Calculated properties

[r²SCAN] W-doped Σ11 (113)[1-10] symmetric tilt grain boundary in fcc Cu, Cu-site substitution, d = 2.2 Å from the GB plane, GB area per solute 0.85 nm² (remark: this method missed its lab check): energy change on moving the solute from a substitutional site in bulk Cu to the segregation site = -0.14 eV